Simulation summary

Ra2SiO4 [C2/c] by DFT-r2SCAN (remark: the crystal is unstable) -> ΔE_rxn for release of solid SiO2 1.37 eV per formula unit of SiO₂